Calculated properties

Task: estimate the PBEsol result for Ba2TiSnO6 [Fm-3m].
Answer: formation energy -2.8 eV per atom

Task: estimate the vdW-DF result for IrCu5 [C2/m].
Answer: formation energy 0.0 eV per atom

Task: estimate the PBE+U result for RbNi2O3 [P-1].
Answer: formation energy -1.1 eV per atom

Task: estimate the PBE result for Al4GeSiS10 [Pmn21].
Answer: formation energy -0.7 eV per atom

Task: estimate the r2SCAN result for Ta2I [C2/m].
Answer: formation energy 0.5 eV per atom

Q: What does PBEsol give for zinc thiogallate (ZnGa2S4) [P1]?
A: The formation energy is -0.7 eV per atom.

Q: What does LDA give for orthorhombic nickel germanide [Pnma]?
A: The formation energy is -0.3 eV per atom.

Task: estimate the WC result for ordered PbS0.8Se0.2 [I4/mmm] (remark: doubtful: it includes the strain energy of another functional's geometry).
Answer: formation energy -0.5 eV per atom

Q: What does SevenNet-l3i5 (machine-learned potential) give for a nanosheet of Zr3SnS8?
A: The formation energy is -1.2 eV per atom.

Q: What does r2SCAN give for WRu [R-3m] (remark: doubtful: it includes the strain energy of another functional's geometry)?
A: The formation energy is 0.2 eV per atom.

Task: estimate the PBE result for ordered Mg0.5Zn0.5Te [R3m] (remark: doubtful: it includes the strain energy of another functional's geometry).
Answer: formation energy -0.6 eV per atom

Q: What does PBE give for TiAgSi2 [P4/nmm] (remark: doubtful: it includes the strain energy of another functional's geometry)?
A: The formation energy is -0.2 eV per atom.

Q: What does PET-OMAD-S (machine-learned potential) give for Zr3GeSi2N8 [Pm]?
A: The formation energy is -1.0 eV per atom.

Q: What does PW91 give for Si2Mo2CN [Cmmm] (remark: doubtful: it includes the strain energy of another functional's geometry)?
A: The formation energy is 0.5 eV per atom.

Q: What does r2SCAN+D3(BJ) give for CuBiSCl2 [Cmcm]?
A: The formation energy is -0.8 eV per atom.

Task: estimate the r2SCAN result for MgPbN2 [R-3m] (remark: doubtful: it includes the strain energy of another functional's geometry).
Answer: formation energy 0.1 eV per atom

Q: What does r2SCAN give for a sheet of PbCl2?
A: The formation energy is -1.3 eV per atom.

Q: What does r2SCAN give for BiNbSe4 [Cmmm]?
A: The formation energy is -0.4 eV per atom.

Task: estimate the PBE result for GaAlNAs [Pmm2].
Answer: formation energy -0.3 eV per atom

Q: What does PBEsol give for AgPt [P-6m2]?
A: The formation energy is 0.0 eV per atom.

Task: estimate the PBE result for CuSn2SbBr8 [P4mm] (remark: doubtful: it includes the strain energy of another functional's geometry).
Answer: formation energy -0.5 eV per atom

Task: estimate the PBE result for Ni4Ag5Sn3 [P3m1] (remark: doubtful: it includes the strain energy of another functional's geometry).
Answer: formation energy 0.1 eV per atom

Task: estimate the SevenNet-0 (machine-learned potential) result for MoB2 [P63/mmc].
Answer: formation energy -0.5 eV per atom
Experiment gives MoB2 (hexagonal, P6/mmm) a formation enthalpy of -96.3 kJ/mol (298 K).

Q: What does PW91 give for cesium silver antimony chloride double perovskite (remark: doubtful: it includes the strain energy of another functional's geometry)?
A: The formation energy is -1.4 eV per atom.

Task: estimate the PBE result for ordered Ta0.5Nb0.5C [P4/mmm].
Answer: formation energy -0.6 eV per atom

Q: What does rSCAN give for Ca4SiIBr3 [P-43m] (remark: doubtful: it includes the strain energy of another functional's geometry)?
A: The formation energy is -1.4 eV per atom.

Q: What does PBEsol give for Y2PtPdBi2 [R3m]?
A: The formation energy is -1.0 eV per atom.

Q: What does rev-vdW-DF2 give for W3TaSi5 [Cm]?
A: The formation energy is -0.2 eV per atom.

Q: What does PBEsol give for molybdenum diphosphide (MoP2) [C2/m]?
A: The formation energy is -0.6 eV per atom.

Task: estimate the optB88-vdW result for Nb6AlAs [Pm-3] (remark: doubtful: it includes the strain energy of another functional's geometry).
Answer: formation energy -0.2 eV per atom

Task: estimate the PW91 result for CsInOS [Pmm2] (remark: doubtful: it includes the strain energy of another functional's geometry).
Answer: formation energy -1.1 eV per atom

Q: What does PBE give for In2AlSb3 [P-3m1]?
A: The formation energy is 0.0 eV per atom.